* AlPdNi₅Ta (No. 123): DFT (PBEsol) density of electronic states g(E) within roughly 0.4 eV on either side of the Fermi level 0.391 states/eV per atom, ΔE_mix vs. P4/mmm TaPd₆Al and P4/mmm TaNi₆Al 57.59 meV atom⁻¹
* Al₂GaZnMg (No. 107), In atom occupying a Mg lattice site (InMg), 1 in 5: PET-MAD-S 1.6 (machine-learned potential) energy of substitution 0.5 eV
* In₅AgLa₆ (No. 65): r2SCAN meta-GGA density of electronic states g(E) within roughly 0.4 eV on either side of the Fermi level 0.786 states/eV per atom
* RhKSe₂ (No. 164): TASK calculated direct band gap 1.605 eV
* Ge2SSe (Cm), neutral Se vacancy (site 2 of 4), 48-atom cell, from the pure elements: r2SCAN meta-GGA (remark: doubtful: it relaxed to a cell whose proportions differ from the given one's by over 8%) formation enthalpy 2.6 eV
* Ga₃In₄PAs₆ (No. 1), neutral native As interstitial (Asᵢ), 28-atom cell, from the pure elements: r2SCAN+D4 (remark: doubtful: it includes the strain energy of another functional's geometry) formation enthalpy 2.8 eV
* HgMnK₂Cl₆ (No. 2), (110) surface plane, 14.4 Å film: DFT (PBEsol) (remark: not the ground state) electron affinity 4.2 eV
* Pt₂Fe, (10-10)-oriented slab, about 15 Å thick: r2SCAN meta-GGA E_vac − E_F 4.5 eV